Computed values

compound  symmetry  system  theory  VBM depth below vacuum [eV]
Ge4Te3Se  P2/c  (010) slab, outermost layer Te, subsurface Se, from the bulk band edges  r2SCAN+rVV10  4.52
Be2Ge2As3P  C2  (11-1) slab, outermost layer BeAs, subsurface GeAs, from the bulk band edges  HSE  5.37
CuAlSeS  Cc  (110) slab, outermost layer Cu, subsurface Se, from the bulk band edges  r²SCAN  5.25
orthorhombic perovskite SrPbO3  -  (010) slab, outermost layer half a layer of O, subsurface Pb, from the bulk band edges  r²SCAN  5.78
MgZrO3  R3c  (11-20) slab, outermost layer half a layer of O, subsurface O, half a layer of O and Mg2Zr2, from the bulk band edges  r²SCAN  7.42
antiferroelectric NaCN  -  (111) slab, outermost layer C, subsurface Na, from the bulk band edges  HSE  7.85
Ba2Mg12Sn7  P-3  (0001) slab, outermost layer BaMg6Sn3, subsurface Sn, from the bulk band edges  HSE  3.51
HfZrO4  P-1  (1-11) slab, outermost layer O, subsurface O and O, from the bulk band edges  r²SCAN  7.15
half-Heusler HfPdSn  F-43m  (110) surface, ending in HfPdSn over HfPdSn, from the bulk band edges  r²SCAN  4.49
La4O4Se3  Amm2  (010) surface, ending in 2 Se (out of La4O4Se3) over La4O4Se2 (out of La4O4Se3) and La4O4Se3, from the bulk band edges  HSE  5.76
LiCaMgSiN3  C2/m  (11-2) slab, outermost layer Li, subsurface MgSiN, from the bulk band edges  r²SCAN  3.37
SrIn2Se4  Fddd  (010) slab, outermost layer half a layer of Sr, subsurface Se, In2Se2, Se and Sr, from the bulk band edges  HSE  4.92
LuWO4Cl  P-1  (010) slab, outermost layer Cl, subsurface O, from the bulk band edges  r²SCAN  8.47
Cu2InAlSeS3  P1  (10-1) slab, outermost layer Cu, subsurface Se, from the bulk band edges  r²SCAN  5.07
AgPtF5  C2/c  (13-1) slab, outermost layer half a layer of F, subsurface F, half a layer of F and F, from the bulk band edges  HSE  8.68
monoclinic Bi2O3  -  (11-1) slab, outermost layer O, subsurface Bi, Bi, O and BiO2, from the bulk band edges  r²SCAN  5.20